Computed values

1. splitting of surface-bound N₂O into surface-bound N₂ and one oxygen adatom on iridium (111) precovered with methylcyclopentadienyl at an areal density of 1.9 nm⁻², 1.61 nm² cell: r2SCAN+rVV10//rev-vdW-DF2 (remark: the same calculation in rev-vdW-DF2 missed its lab check on clean surfaces' barriers) E_TS − E_IS, with the adsorbed reactant as initial state 0.04 eV, reverse activation barrier from the separately adsorbed products 2.23 eV, transition-state level on the energy profile, with the gas-phase reactant as zero -1.00 eV
2. reaction Ru(dmpd)2* → Ru(CH3C(CH2)CC(CH2)CH3)(dmpd)* + H* on Ru(10-11), dmpd: 2,4-dimethylpentadienyl: r2SCAN+rVV10//rev-vdW-DF2 (remark: the same calculation in rev-vdW-DF2 missed its lab check; the barrier may be far too high, as the path may not begin at the reactant's lowest pose) E_TS − E_IS, with the adsorbed reactant as initial state 0.74 eV, transition-state level on the energy profile, with the gas-phase reactant as zero -1.59 eV